Simulation summary

crystal  case  method  remark  result
ZnO (P63mc) with Cd on 6.25% of the Zn sites (2.6×10²¹ cm⁻³)  periodic array of neutral dopants, at the undoped r2SCAN lattice, no spin-orbit coupling  DFT-r2SCAN  not checked against measurements  rms electron–impurity matrix element times supercell volume at momentum transfer 0.60 Å⁻¹, 1.05 eV from the band edge 42 eV Å³
β-Ga2O3 (space group C2/m) doped with 1.6×10²¹ cm⁻³ Ta (4.17% substitution on the Ga sublattice)  neutral dopants periodically arranged on sites with 6-fold oxygen coordination, undoped lattice constants from r2SCAN, SOC omitted  DFT-r2SCAN  not checked against measurements  rms electron–impurity matrix element times supercell volume at momentum transfer 0.67 Å⁻¹, 1.21 eV from the band edge 20 eV Å³
2H-MoS2 (P63/mmc) with Re on 12.5% of the Mo sites (2.3×10²¹ cm⁻³)  bulk layered crystal, periodic array of neutral dopants, at the undoped r2SCAN+rVV10 lattice, no spin-orbit coupling  r2SCAN on r2SCAN+rVV10 geometries  not checked against measurements  rms electron–impurity matrix element times supercell volume at momentum transfer 1.14 Å⁻¹, 0.02 eV from the band edge 17 eV Å³
ZnO:Ti (P63mc, [Ti] = 1.2×10²¹ cm⁻³, 2.78% of Zn sites)  periodically repeated neutral dopants, lattice constants fixed at the undoped r2SCAN values, no SOC  DFT-r2SCAN  not checked against measurements  rms electron–impurity matrix element times supercell volume at momentum transfer 0.60 Å⁻¹, 1.05 eV from the band edge 23 eV Å³